First-principles data

- adsorbed W atom on Si-terminated tetragonal WSi2(112) in the presence of preadsorbed I (4.8 atoms nm⁻²), surface cell area 1.24 nm²: rev-vdW-DF2 closest W(ads)–Si(surf) contact 2.51 angstrom, shortest tungsten-tungsten bond from adsorbate to surface 3.25 angstrom